{"compound": "In3Bi3TeSe5", "space_group": "Cm", "method": "MACE-MPA-0 (machine-learned potential)", "ΔEf [eV/atom]": -0.4}
{"compound": "CuKTe", "system": "(11-20)-oriented film, slab thickness of about 11 Å, indexed in the ordered cell, K atoms nearest the surface replaced with Cs", "method": "HISS", "calculated VBM–CBM gap [eV]": 2.5}
{"compound": "cubic TaHf", "space_group": "Pm-3m, #221", "method": "r²SCAN", "volume per atom [A^3/atom]": 20}
{"compound": "monoclinic Ni2Pd2Pt2Fe4CoMn", "space_group": "Pm, #6", "method": "r²SCAN", "net magnetization [μB per atom]": 1.7}
{"compound": "ScInN2", "space_group": "P3m1", "system": "Ca substituting for Sc (site 2 of 2), 1 in 8", "method": "MS-PBEl", "cell spin magnetic moment [μ_B]": 0.998, "max. atomic spin moment ms [μ_B]": 0.178}
{"compound": "cubic NiV3", "space_group": "Pm-3n, #223", "system": "Nb(V) defect, 1 out of 24", "method": "HISS", "remark": "doubtful: the cell isn't fully relaxed", "DOS within ~0.4 eV of EF [states/eV per atom]": 0.764}
{"compound": "tetragonal ReCs2FBr5", "space_group": "I4mm, #107", "system": "(100) slab, slab thickness = 11.2 Å", "method": "SevenNet-l3i5 (machine-learned potential)", "remark": "not the ground state", "surface energy σ [J m-2]": 0.0}
{"compound": "CrPt6Sb", "space_group": "P4/mmm", "system": "neutral Cr vacancy, 32-atom cell", "method": "GGA-PBEsol", "DOS within ~0.4 eV of EF [states/eV per atom]": 0.896, "spin polarisation in the vicinity of the Fermi level [%]": 40.60, "cell spin magnetic moment [μ_B]": 9.483, "max. atomic spin moment ms [μ_B]": 2.846}
{"compound": "tetragonal Cu2RhMg", "space_group": "P4/mmm, #123", "system": "neutral N(i) defect, 32-atom supercell, referenced to the pure elements", "method": "HSE", "remark": "doubtful: it includes the strain energy of another functional's geometry", "E_form [eV]": 1.0}
{"compound": "Fe2TlSnO6", "space_group": "R3", "system": "Ru substituting for Fe (site 2 of 2), 1 in 8", "method": "r²SCAN", "remark": "doubtful", "substitution energy [eV]": 2.1}
{"compound": "PbFCl-type CeOCl", "space_group": "P4/nmm", "system": "neutral Li interstitial, 24-atom cell, from the pure elements", "method": "MS-PBEl", "remark": "doubtful: it includes the strain energy of another functional's geometry", "E_form [eV]": 0.7}
{"compound": "orthorhombic SnHgBaS4", "space_group": "Ama2, #40", "system": "neutral Hg(i) defect, 28-atom supercell, referenced to the pure elements", "method": "r²SCAN+D3(BJ)-ATM", "remark": "doubtful: the cells may differ in a second way, such as a distortion that only some of them made, so their differences needn't come from the stated change", "E_form [eV]": 0.5}
{"compound": "tetragonal YSeF", "space_group": "P4/nmm, #129", "method": "HSE", "calculated VBM–CBM gap [eV]": 1.8}
{"compound": "tetragonal AlRh5Ti4", "space_group": "P4/mmm, #123", "method": "PET-OMAD-S (machine-learned potential)", "volume per atom [A^3/atom]": 14}
{"compound": "rhombohedral Zn4KP3", "space_group": "R-3m, #166", "system": "Cu(Zn) defect (4-fold site), 1 out of 16", "method": "r²SCAN", "substitution energy [eV]": 0.5}
{"compound": "triclinic AlCu5Pt4", "space_group": "P-1, #2", "method": "WC", "DOS within ~0.2 eV of EF [states/eV per atom]": 0.344}
{"compound": "fluorite-type CoSi2", "space_group": "Fm-3m, #225", "system": "Rh(Si) defect, 1 out of 16", "method": "HSEsol", "DOS within ~0.4 eV of EF [states/eV per atom]": 0.249}
{"compound": "monoclinic SnH2F2", "space_group": "P21, #4", "system": "freestanding sheet, number of layers: 1", "method": "rVV10", "remark": "doubtful", "conduction-band effective mass [m_0]": 0.94}
{"compound": "orthorhombic CoRu3Sc4", "space_group": "Fmmm, #69", "method": "PET-OMat-S (machine-learned potential)", "volume per atom [A^3/atom]": 16}
{"compound": "orthorhombic FeB", "space_group": "Cmcm, #63", "system": "Ni(Fe) defect, 1 out of 12", "method": "LDA", "remark": "doubtful: the result may owe much to the strain of another method's geometry", "cell spin magnetic moment [μ_B]": 17.23, "max. atomic spin moment ms [μ_B]": 1.750}
{"compound": "LaTlSeTe", "space_group": "R3m", "system": "(11-20) surface, 6.7 Å film", "method": "LDA", "VBM depth below vacuum [eV]": 4.5}
{"compound": "AgIn5S4Se4", "space_group": "P-42m", "system": "P substituting for Se, 1 in 8", "method": "HSE", "remark": "doubtful: it includes the strain energy of another functional's geometry", "substitution energy [eV]": 2.0}
{"compound": "rhombohedral GaRh2Sc4", "space_group": "R-3m, #166", "method": "r²SCAN", "length of lattice vector a [Å]": 4.590, "c-axis lattice parameter [Å]": 22.01}
{"compound": "tetragonal Zn2AgMg", "space_group": "I-4m2, #119", "method": "GGA-PBEsol", "remark": "without LO-TO splitting", "highest optical phonon frequency at Γ [cm⁻¹]": 260}
{"compound": "Mn5O8", "space_group": "R-3m", "system": "N substituting for O (3-fold site), 1 in 16", "method": "r²SCAN", "substitution energy [eV]": 2.9}
{"compound": "sylvanite AgAuTe4", "system": "neutral Va(Te) defect (4-fold site), 24-atom supercell, referenced to the pure elements", "method": "optB88-vdW", "remark": "doubtful: it includes the strain energy of another functional's geometry", "E_form [eV]": 0.8}
{"compound": "tetragonal GaTiMg2", "space_group": "P4/mmm, #123", "system": "Mo(Ti) defect, 1 out of 8", "method": "r²SCAN", "length of lattice vector a [Å]": 4.044, "c-axis lattice parameter [Å]": 4.306, "average distance from the impurity site to the 12 nearest atoms [Å]": 2.893, "relative variation of the volume per atom [%]": -0.986}
{"compound": "tetragonal AlAgSe2", "space_group": "P42/m, #84", "system": "(101) slab, slab thickness = 12.9 Å", "method": "SevenNet-l3i5 (machine-learned potential)", "surface energy σ [J m-2]": 0.3}
{"compound": "Fe2Pt2Ni5", "space_group": "C2/m", "system": "(100) surface, 12.0 Å film", "method": "HSE", "electron work function [eV]": 4.4}
{"compound": "trigonal AlIn5N3As3", "space_group": "P31m, #157", "method": "GGA-PBEsol", "volume per atom [A^3/atom]": 20}
{"compound": "ScMn4Al8", "space_group": "I4/mmm", "method": "LDA", "DOS within ~0.4 eV of EF [states/eV per atom]": 0.679}
{"compound": "orthorhombic Ru3TiSc2Si3", "space_group": "Amm2, #38", "method": "GGA-PBEsol", "B0 [GPa]": 184}